Computed values

| crystal | symmetry | method | remark | alloy formation enthalpy from the Cm parent compounds TaPt$_2$S$_3$Se$_3$ and TaPt$_2$S$_3$Te$_3$ [meV/atom] |
|---|---|---|---|---|
| Pt$_2$S$_3$SeTaTe$_2$ | Cm | HISS | doubtful: it includes the strain energy of another functional's geometry | -15.28 |